Simulation summary

HSE06 run on trigonal Li₂CdSTe in #156, (0001) in-plane biaxial strain of +4.5% finished: (0001) out-of-plane strain = -3.254 %